{"compound": "Cs2AgSbCl6 double perovskite", "space_group": "Fm-3m", "system": "(111) surface, another cut", "method": "r2SCAN", "remark": "may be polar", "surface energy per unit area [J m⁻²]": 0.34}